Formula; Symmetry; System; Functional; Remark; Result
theta-aluminum(III) oxide; C2/m, no. 12; (Ga(Al) + V(Al)) complex, charge -2, spin 1/2, on the Al site with 4 O at a mean 1.77 Å and the Al site with 4 O at a mean 1.77 Å, about C1 symmetry, nucleus: Ga with 4 O at 1.82 to 1.88 Å, part of the defect, 6.04 Å from the atom with the most spin; PBEsol on HSE06 geometries; the isotropic part lacks core polarization; "isotropic hyperfine parameter a(⁶⁹Ga) -1.03 MHz; axial hyperfine coupling constant b of ⁶⁹Ga (with A∥ = a + 2b) 0.09 MHz"
hexagonal lanthanum sesquioxide; P-3m1, no. 164; Zn(La), charge +1, spin 1, about Cs symmetry, nucleus: La with 7 O at 2.35 to 2.81 Å, 2.76 Å from the atom with the most spin, mean of 2 alike; DD-PBE0 on HSE06 geometries; "a lower, rearranged state exists; the isotropic part lacks core polarization"; "¹³⁹La Fermi contact hyperfine coupling -6.99 MHz; anisotropic HF constant b of ¹³⁹La (defined by A∥ = a + 2b) -0.62 MHz"
clean Au(111); -; Cl atom (bonded to 3 Au of the surface) of the adsorbed product of the step MoCl5 → MoCl4* + Cl*, coverage 0.86 per nm²; r²SCAN on r²SCAN+rVV10 geometries; "the real surface's full reconstruction is left out; the product may have lower forms"; "ground-state q_Bader(Cl) -0.41 e; net Bader charge of the core-ionized chlorine atom, core-hole charge included 0.03 e; adsorbate Bader electron gain in the core-hole state (overstates charge transfer) 0.63"
product complex of the gas-phase abstraction Cu(P(CH3)3)Cp + O → Cu(P(CH2)(CH3)2)Cp + OH; -; triplet; ωB97M-V//ωB97X-D3(BJ); not checked against measurements; enthalpy relative to the separated reactants at 298 K -166.4 kJ mol⁻¹
clean rutile TiO2(110) surface; -; "C atom (in C5H7O2; bonded to 3 H and C; one of 2 alike) of reacted acetylacetone (enol) (split into C5H7O2 (on Ti) and H (on O)), coverage 0.87 per nm²"; r²SCAN+rVV10; other products may be lower; "bond length d(C-H) 1.09 Å; d_C-C 1.49 Å; vertical distance above the highest heavy atom of the adsorbate-free surface 2.4 Å"
2H-aluminium nitride; -; (C(N) + Mg(Al)) complex, charge 0, spin 1, about Cs symmetry, nucleus: N with 4 Al at 1.88 to 1.90 Å, 2.97 Å from the atom with the most spin, mean of 2 alike; r²SCAN on HSE06 geometries; "the ground state is unsure; in a test radical the isotropic part was over 25% off the all-electron value"; "isotropic hyperfine parameter A_iso of ¹⁴N 4.12 MHz; ¹⁴N anisotropic hyperfine constant b (A∥ = a + 2b) 1.95 MHz"
reaction Ni(iPr-amd)2* → Ni(iPr-amd)* + iPr-amd* on Ni/Si-terminated NiSi(111) precovered with 0.6 iPr-amd per nm²; -; 1.54 nm² cell, iPr-amd: N,N'-diisopropylacetamidinate; r²SCAN+rVV10//rev-vdW-DF2; "the same calculation in rev-vdW-DF2 missed its lab check on clean surfaces' barriers; the surface itself rearranges; the layer rearranges into a higher form than its reference, and a lower one may exist; the clean surface was searched harder than the layer; DFT didn't follow the whole path; it binds differently on the clean surface; the clean surface's value is doubtful"; transition-state energy relative to that on the clean surface, both referenced to the gas phase 1.57 eV
diffusion of the pair of substitutional Mn and a vacancy on Al sites along the Σ5 (310)[001] symmetric tilt grain boundary in CsCl-type IrAl; -; -; DFT-r2SCAN; not checked against measurements; migration barrier along [001] 1.31 eV
interstitial C near the interface of nitrided SiO2 on the polar faces of 4H-SiC; -; 0.6 Å into the amorphous SiO2 from interface 2, the C face, (000-1), of 4H-SiC against nitrided SiO2, bonded to 2 C at charge +2, bonded to 1 C + 3 Si at charge -2; TASK; "one site in one model; one charge is only metastable; includes a wider rearrangement of the stack; its rebonding leaves an atom further out short of a bond; the defect moves or rebonds away from this site; not converged with the cell's size; its depth differs with its charge; the same calculation in HSE06 missed its lab check"; thermodynamic charge-state transition energy (0/-1) measured from the valence band top of 4H-SiC 4.04 eV
one Ar atom interacting with a free-standing 1H-WSe2 monolayer containing one V_Se on its top face; -; -; HSE06-D3(BJ) on r²SCAN+rVV10 geometries; r2SCAN+rVV10 missed its lab check on the few such cases measured; E_ads in the upper-side physisorption well (negative = bound) -0.128 eV
cubic Y2O3; Ia-3; Mn on Y's site, on the Y site with 6 O neighbours at a mean 2.28 Å, net spin 4 μB at charge 0 and 5 μB at charge -1; DFT-HSE06; "the host also self-traps holes; such energies were too low in their lab check"; "vertical transition energy for radiative hole capture, initial charge state -1 1.05 eV; Franck-Condon photoionization energy for hole release from charge 0 4.54 eV"
hydroxylated α-cristobalite SiO2(101) (single silanols, 4.9 OH/nm²); -; band of the antisymmetric deformation of CH3 bonded to C (4 modes per cell) at the reacting site after the step O-HfCl3* + iPrOH → O-HfCl2(OiPr)* + HCl (earlier: HfCl4 binds at O-H and loses Cl as HCl), 1.6 nm² cell; DFT-PBEsol; "such values missed their lab check in r2SCAN+rVV10; another conformer than in r2SCAN+rVV10; the product may have lower forms"; harmonic freq. (intensity-weighted avg.) 1414 cm-1
elemental silicon-I; -; (In(Si) + Cr(i)) complex, charge 0, spin 5/2, about C3v symmetry, nucleus: Si with 4 Si at 2.32 to 2.36 Å, 4.82 Å from the atom with the most spin, mean of 3 alike; DFT-HSE06; the isotropic part lacks core polarization; "Fermi-contact hyperfine coupling a for silicon-29 -5.71 MHz; anisotropic HF interaction constant b for ²⁹Si (defined by A∥ = a + 2b) -0.32 MHz"
galena (lead monosulfide); Fm-3m, no. 225; F(S); r²SCAN+rVV10 with HSE06 band edges + a hydrogenic model with r²SCAN's band mass; "spin-orbit coupling matters here, and is left out; this method missed its lab check"; "(+1/0) defect level above the top of the valence band 0.80 eV; donor ionization energy (+1/0) 0.00 eV"
clean Cu(100); -; P atom (bonded to 3 H, and to Cu of the surface) of intact adsorbed PH3, coverage 0.99 per nm²; PBEsol ΔSCF on r²SCAN+rVV10 geometries; its lab check passed, but had no case like this; binding energy of the P 2p3/2 photoemission line (zero at the Fermi level, calibrated using one measured line) 130.98 eV
Pca2_1 HfO2 (111) slab in vacuum (6 cation layers); -; polar axis c, 1×2 cell, with 2 × (OH⁻ added on the positive face and H⁺ added on the negative face), doped with 1 Si for Hf per 90 Å² cell, dopants in the outermost cation layer at the polarization's negative face; r²SCAN+rVV10; this method missed its lab check; seg. energy vs. mid-slab position (negative = favourable) -1.413 eV per Si
C on N's site near the interface of SiO2 on the polar faces of GaN; -; 3.9 Å into the GaN from interface 1, the Ga face, (0001), of GaN against SiO2; TASK; "one site in one model; shallow levels aren't counted"; "stable defect charge at E_F − E_V = 0, with E_V that of GaN 0.00 e; stable charge state for the Fermi level at the GaN conduction band minimum -1 e"
interstitial O near the interfaces of the ZrO2/SiO2/Si(001) structure; -; 2.4 Å into the amorphous SiO2 from interface 3, the second interface of SiO2 with ZrO2, bonded to 2 Si at charge 0, bonded to 2 Si at charge -2, Fermi level at the VBM of Si, against O2 molecules; DFT-r2SCAN; "one site in one model; not converged with the cell's size; not checked against measurements"; E_form(q = -2) -1.36 eV
intermediate in the Ir(SiCl3)(CO)3 + SiCl4 channel of the gas-phase IrCl(CO)3 + Si2Cl6 reaction; -; singlet, whose only reacting bonds are the old Ir-Cl and the new Ir-Si; ωB97M-V//ωB97X-D3(BJ); not checked against measurements; enthalpy relative to the separated reactants at 298 K -133.9 kJ mol⁻¹
H-covered diamond(111); -; neutral Si atom on C's site, 0.88 nm² cell; HSE06-D3(BJ)//r²SCAN+rVV10; r2SCAN+rVV10 missed its lab check; "segregation energy from layer 8 to the surface layer, negative if favorable -1.52 eV; ΔE_seg from layer 8 to layer 2 (negative values favour segregation) -1.25 eV; energy change on moving the substituent from the eighth atomic layer to the third (negative if favourable) -0.47 eV; segregation energy to the fourth atomic layer, referenced to the eighth layer (negative if favorable) -0.08 eV"
TS of the silylation ScBr3(g) + Si2Cl6(g) → Sc(SiCl3)Br2(g) + SiBrCl3(g); -; singlet path; ωB97X-D3(BJ); -; "absolute value of the imaginary frequency 94 cm-1; r(Sc-Cl) for the shorter additional inter-reactant bond 2.50 Å; Sc-Cl Mayer bond index for the shorter of the additional bonds between the reactant fragments 0.54; length of the longer additional bond between the reactants (Sc-Cl) 2.59 Å; bond order (Mayer) of the longer extra scandium–chlorine bond joining the two reactants 0.41; d(Sc–Si) of the additional bond between the reactants 3.13 Å"
PtAl2 (platinum dialuminide); Fm-3m, no. 225; freestanding 0.21 nm thick membrane with (110) surface orientation, made, 1 atomic layer; DFT-r2SCAN; not checked against measurements; "E − E_bulk per atom at 0 K 1.556 eV/atom; effective surface energy γ_eff at 0 K (excess energy per nominal area) 1.52 J m⁻²"
AuAl2; Fm-3m; interstitial Ar, another low site, Ar takes a site of Al and pushes that atom out, Ar next to 4 Au and 7 Al, host Al displaced off the lattice sites, 0.39 Å from the nearest ideal Al site; DFT-r2SCAN; -; "nearest Ar–Au separation 2.61 Å; nearest Ar–Al separation 2.95 Å"
amorphous indium gallium oxide with an atomic In:Ga ratio of 1:1; -; Ga atom (bonded to 4 O at 1.84 to 1.87 Å), defect-free, quenched sample 7; r²SCAN with semicore states; "such values missed their lab check; a learned potential made the glass; the sign means little, as η is near 1"; NQCC C_Q for Ga-71 8.7 MHz